Calculated properties

formula & symmetry & functional & V/N [Å³/atom] \\
\hline
Th2LuSbO4 & P4/mmm, tetragonal & r²SCAN & 17.6 \\
Li5SmPb2 & I41/amd & r²SCAN & 20.1 \\